At the r2SCAN meta-GGA level, arsenic substituting for oxygen in monoclinic hafnium oxide (O site with CN = 3, charge q = +5, As off-site after optimization, akin to a close interstitial–vacancy pair) shows a 5th shortest As···O contact distance among O atoms adjacent to As or to its initial position of 3.29 angstrom, a longitudinal spring constant between arsenic and its 5th nearest oxygen atom among the neighbors of its relaxed and initial positions of -0.6 eV/Å², a 6th shortest As···O contact distance among O atoms adjacent to As or to its initial position of 3.29 angstrom, a longitudinal spring constant between arsenic and its 6th nearest oxygen atom among the neighbors of its relaxed and initial positions of 0.1 eV/Å², a d(As–Hf) for the 3rd closest Hf neighboring As or its starting site of 3.62 angstrom and a k_stretch(As–Hf) for the 3rd closest Hf to As among those adjacent to it or to its initial site of 1.3 eV/Å².